First-principles data

orthorhombic InHgO in Cmme, no. 67 by PBE => density 7.754 g/cm³, mean distance to the nearest neighbour 2.261 Å, lattice constant a 6.392 Å, lattice constant b 6.828 Å, lattice constant c 6.504 Å, mean distance from the Hg site to its 2 nearest neighbours 2.099 Å
rhombohedral YPt3B in R-3m, no. 166 by PBEsol => density 14.45 g/cm³, mean distance to the nearest neighbour 2.302 Å, lattice constant a 6.413 Å, lattice constant c 6.633 Å, mean distance from the Pt site to its 2 nearest neighbours 2.156 Å